According to rev-vdW-DF2//r2SCAN+rVV10, the reaction ZrCl4* → Zr vacancy + ZrCl4(g) at a top Zr atom (originally bonded to 6 F) on (-111) face of β-ZrF$_{4}$ (1.80 nm² cell) (remark: not checked against measurements; a state may be metastable) has a desorption energy of the etch product of 0.81 eV.

According to PBEsol + Landauer transport, the (501)[010] symmetric tilt grain boundary in C11b WSi2 (remark: the same calculation in r2SCAN missed its lab check on pure metals' clean boundaries; sensitive to the cell, as the crystal has few channels) has a specific resistance of 7.34 fΩ m², a mean electron reflection probability of 50.3 % and a Landauer conductance per area of 0.06861 ×10¹⁵ S/m².

At the transition-state theory on rev-vdW-DF2//r2SCAN+rVV10 level, the reaction [C5H7O2]* + Ru(chd)(CO)3 → [C5H7O2]Ru(chd)(CO)2* + CO (Ru(chd)(CO)3 = tricarbonyl(1,3-cyclohexadiene)ruthenium) at a full inhibitor layer of acetylacetone (enol) (bound by Hacac + NH2* → C5H7O2* + NH3; 3.4 per nm²) on a-Si$_{3}$N$_{4}$ slab terminated by NH$_{2}$ (4.3 nm⁻²) and NH (4.3 nm⁻²) (1.16 nm² cell, gas at 10 Pa) (remark: not checked against measurements; its edge-sharing tetrahedra may be unusually reactive; no saddle was found; one patch of a glass that a learned potential made; the products lie above the transition state; the slab has a lower form; with estimated vibrations) shows a log10 of the net rate per site in s⁻¹, ignoring competing reactions (150 °C) of -9.6, a log10 of the net rate per site in s⁻¹, ignoring competing reactions (250 °C) of -7.8 and a log10 of the net rate per site in s⁻¹, ignoring competing reactions (350 °C) of -6.6.

At the DD-PBE0 on HSE06 geometries level, the indium-vacancy pair ($\mathrm{In_{Hf}}$–$\mathrm{V_{O}}$) in baddeleyite-type HfO$_{2}$ (charge 0, spin 1/2, on the O site with 3 Hf at a mean 2.08 Å, about C1 symmetry, nucleus: Hf with 6 O at 1.99 to 2.22 Å, 3.26 Å from the atom with the most spin) (remark: this charge is never the stable one; the isotropic part lacks core polarization) shows an isotropic ¹⁷⁷Hf hyperfine coupling a of 56.7 MHz and an axial ¹⁷⁷Hf hyperfine coupling b (A∥ = a + 2b) of 5.41 MHz.

At the PBEsol on HSE06 geometries level, a carbon–silicon divacancy ($\mathrm{V_{C}}$–$\mathrm{V_{Si}}$) in 4H-SiC in P6$_{3}$mc (4H polytype, charge -3, spin 1/2, on the hexagonal site of C and the quasi-cubic site of Si, about Cs symmetry, nucleus: Si with 4 C at 1.88 Å, 3.06 Å from the atom with the most spin, mean of 2 alike) shows a net spin on the atom (in its Voronoi cell) of 0.020 electrons.

At the r2SCAN-D4//ωB97X-D3(BJ) level, the gas-phase protolysis Rh(cod)Cp + HI → Rh(cod)I + CpH (cod: 1,5-cyclooctadiene) (remark: the same calculation in ωB97M-V missed its lab check on activation energies; the saddle lies below the separated products) shows an activation enthalpy at 298 K (from separated reactants, singlet path) of 24.8 kJ/mol.

At the HSE06+rVV10 on r2SCAN+rVV10 geometries level, one Ta atom on an unsupported 1H-MoS$_{2}$ monolayer in which a single Mo is replaced with Re (remark: the same calculation in r2SCAN+rVV10 missed its lab check; a lower state that displaces an atom of the sheet isn't counted) shows a binding energy (at its deepest site, against the free atom, positive if bound) of 6.12 eV and an energy relative to an adatom on the pristine sheet (at its deepest site) of -3.20 eV.

According to HSE06-D3(BJ)//r2SCAN+rVV10, the etch step (*Si)2Ge(OH)2 + H2O(g) + H2O(g) → (*Si)Ge(OH)3 + *SiH + H2O(g) (H2O breaking the Ge-Si back bond, with a second H2O as the proton's relay; once the site has reacted with 1 H2O) on Si0.5Ge0.5(100)-(2×1), with one H on each dimer atom (at the Ge that starts bonded to O at 1.79, O at 1.81, Si at 2.40 and Si at 2.41 Å, whose 2.40 Å bond breaks, 1.22 nm² cell) (remark: its k-points omit Γ, so the gap may be too wide; one random arrangement of the alloy) has a computed gap of the thin slab with its surface states (before the step) of 2.08 eV, a highest occupied level of the slab (before the step, relative to vacuum) of -5.33 eV, a lowest unoccupied level of the slab (before the step, relative to vacuum) of -3.25 eV, a computed gap of the thin slab with its surface states (at the transition state) of 1.95 eV, a computed gap of the thin slab with its surface states (after the step, with any gaseous product gone) of 2.18 eV and a highest occupied level of the slab (after the step, with any gaseous product gone, relative to vacuum) of -5.21 eV.

At the transition-state theory on r2SCAN+rVV10 level, the reaction Si-N + NH3 → Si-NH2 + H-N of one molecule with one Si-N bond in Si-rich hydrogenated amorphous silicon nitride (a-SiN:H, 13 at.% H, Si$_{52}$N$_{56}$H$_{16}$ supercell) (at one 1.71 Å bond picked as typical, with the attacked Si bonded to 1 H and 3 N, and the leaving N to 3 Si at angles of 115° and 118° to the bond) (remark: not checked against measurements; the glass is a bond-switching model; other bonds change too; may be several orders of magnitude too high; the attacked bond doesn't fully break; includes a lasting rearrangement of the glass; no tunnelling or back reaction) shows a log10 of the rate per bond in s⁻¹ (in equilibrium with the gas at 1 bar, 25 °C) of -47.1.

At the PBE0-D3(BJ)/SMD//B3LYP-D4 level, Si–O bond cleavage by H$_{2}$SO$_{4}$ in the low-k organosilicate cluster model Si(CH$_{3}$)(OH)$_{2}$-OSiH$_{3}$ in aqueous solution (3 further explicit waters, etchant at 1 mol/L, its parts already together, an alternative to the lowest path found, associative path) (remark: this method missed its lab check) shows a Gibbs energy barrier at 25 °C (largest rise from the reactants or any minimum reached first) of 81.6 kJ/mol.

At the r2SCAN+rVV10 level, the reaction Mg-O + HF → Mg-F + H-O of one molecule with one Mg-O bond in a-MgSiO$_{3}$ (at one 2.02 Å bond picked for a low product, with the attacked Mg bonded to 5 O, and the leaving O to 1 Si and 2 Mg at angles of 91° and 137° to the bond, before the molecule comes) (remark: a learned potential made the glass) shows a Bader charge of the attacked Mg of 1.72 e and a Bader charge of the leaving O of -1.63 e.

According to LAK on r2SCAN geometries, a Zn atom (neighbours O at 1.93, 1.99, 2.01 and 2.12 Å; H at 1.68 Å; nearest metal In at 3.06 Å; 1.68 Å from the defect) at interstitial H (charge 0; as H on metal; nearest metals Zn at 1.7 Å, Ga at 2.5 Å, In at 2.8 Å, Ga at 2.9 Å and In at 2.9 Å) in amorphous In-Ga-Zn oxide (In:Ga:Zn = 3:2:1) (remark: a learned potential made the glass; this form is never the stable one in HSE06) has a net s spin on the atom (in its PAW sphere) of -0.015 electrons, a net p spin on the atom (in its PAW sphere) of -0.004 electrons and a net d spin on the atom (in its PAW sphere) of 0.114 electrons.

According to optB88-vdW//rev-vdW-DF2, the reaction Ni(Cp)* → Ni(cyclo[CCHCHCHCH])* + H* on Ni(111) (remark: the same calculation in rev-vdW-DF2 missed its lab check; the barrier may be too low, as DFT didn't follow the whole path) has an activation barrier from the adsorbed reactant of 0.74 eV.

According to transition-state theory on optB88-vdW//r2SCAN+rVV10, bis(ethylcyclopentadienyl)ruthenium adsorbed on a full inhibitor layer of ethanethiol (bound by EtSH → C2H5S* + ½ H2; 6.3 per nm²) on clean (0001) facet of Ru (1.57 nm² cell) (remark: not checked against measurements; with estimated vibrations) has a Arrhenius activation energy of molecular desorption (250 °C) of 0.75 eV, a log10 of the rate constant of molecular desorption in s⁻¹ (150 °C) of 9.2, a log10 of the rate constant of molecular desorption in s⁻¹ (250 °C) of 11.0 and a log10 of the rate constant of molecular desorption in s⁻¹ (350 °C) of 12.1.

According to r2SCAN on r2SCAN+rVV10 geometries, the reaction Si-H + NH3 → Si-NH2 + H2 of one molecule with one Si-H bond in hydrogenated amorphous silicon carbonitride (SiCN:H) with 21% H (modelled as Si46N32C26H28) (at one 1.49 Å bond picked for a low product, with the attacked Si bonded to 1 H, 2 N and 1 C, and the leaving H to 1 Si) (remark: barely checked against measurements; the glass is a bond-switching model; this glass's gap and easiest reactions may be those of defects; probably about 0.2 eV too low, to judge by coupled cluster on molecules) has a transition-state energy (relative to the free gas and the empty glass) of 1.21 eV and an activation barrier (from the molecule's lowest state beside the bond) of 1.36 eV.

At the r2SCAN-D4//ωB97X-D3(BJ) level, gaseous SMe (name: methanethiyl radical) shows an adiabatic ionization energy of 9.08 eV.